According to r2SCAN on r2SCAN+rVV10 geometries, a C atom (in C9H27N3Sn; bonded to H, 2 C and Sn) of reacted Sn(iPr)(NMe2)3 (turned into C9H27N3Sn (with H2 from the slab, on O)) on α-cristobalite SiO2(101) with 4.9 single silanols per nm² (coverage 0.61 per nm²) (remark: other products may be lower) has a ground-state q_Bader(C) of -0.29 e, a Bader charge on C in the core-hole state, including the charge of the hole of -1.15 e and a core-hole-induced increase in the adsorbate's Bader electron count (overestimates CT) of 0.11.